DFT results

According to DFT-HSE06, a Va(Ga)^{×} center in PtGaSi in No. 216 (calculated in a cell of 48 atoms) (remark: doubtful) has an electronic DOS in a window of about ±0.4 eV centered on the Fermi energy of 0.361 states/eV per atom.
At the DFT-PBEsol level, ZnPbSe2 in P4/mmm (remark: doubtful: two programs disagree under PBEsol) shows a R(589 nm) of 55.59 % and a k at 589 nm of 3.343.